Q: What does r2SCAN meta-GGA give for tetragonal Nb2Ru5GaB2 [P4/mbm, No. 127]?
A: The formation energy is -0.56 eV per atom.

Q: What does r2SCAN+rVV10 give for CsKTlSb [Amm2]?
A: The formation energy is -0.43 eV per atom.

Q: What does r2SCAN meta-GGA give for Fe2MnGe [F-43m]?
A: The formation energy is -0.04 eV per atom.

Task: estimate the r2SCAN+U+rVV10 result for W4PCl11 [P1].
Answer: formation energy -0.90 eV per atom

Q: What does r2SCAN meta-GGA give for monoclinic NiCr5S8 [P2/m, No. 10]?
A: The formation energy is -0.96 eV per atom.

Q: What does r2SCAN meta-GGA give for Ba5Rh [Pmma]?
A: The formation energy is -0.09 eV per atom.

Task: estimate the r2SCAN meta-GGA result for cubic LaYIrZn [F-43m, No. 216].
Answer: formation energy -0.56 eV per atom

Q: What does r2SCAN meta-GGA give for trigonal YPdPt2Ge2 [P-3m1, No. 164]?
A: The formation energy is -0.86 eV per atom.